DFT results

Calculations on intermetallic Pt$_{2}$AuZn$_{3}$ (P4/mmm, #123) with AM05 (remark: without LO-TO splitting) yield a highest phonon wavenumber at q = 0 (without LO–TO splitting) of 228 1/cm.